{"compound": "unsupported (101) nanosheet comprising 6 cationic layers of t-HfO₂ (P42/nmc)", "system": "bare slab, La-doped in the central layers, 2 Hf replaced and 1 O removed per 45 Å² cell, indexed to a 3.6 × 3.6 × 5.2 Å cell", "method": "LDA on r²SCAN+rVV10 geometries", "remark": "not checked against measurements; includes the doped film's leaving its phase", "solution energy (taking up hexagonal La2O3 and giving off monoclinic HfO2) [eV per La]": -0.481, "magnitude of the change on doping in the vacuum-level step [eV]": 0.43}